| formula | symmetry | method | result |
|---|---|---|---|
| FeCl2F | Immm, orthorhombic | r²SCAN+rVV10 | crystallographic density D_x 3.14 g/cm3; energy of cohesion 3.75 eV per atom |
| Mg3Ti2B10 | P6/mmm, hexagonal | PBE | crystallographic density D_x 3.32 g/cm3; energy above the convex hull of competing phases 20 meV/atom; energy of cohesion 5.65 eV per atom; DOS at E_F 0.16 per eV per atom |
| KYTe2 | P6_3/mmc, hexagonal | r²SCAN+rVV10 | crystallographic density D_x 4.53 g/cm3; energy above the convex hull of competing phases 8 meV/atom; energy of cohesion 4.23 eV per atom |
| EuTaW4B4 | P4/m, tetragonal | r2SCAN | crystallographic density D_x 14.83 g/cm3; energy above the convex hull of competing phases 438 meV/atom; energy of cohesion 6.65 eV per atom; DOS at E_F 0.32 per eV per atom |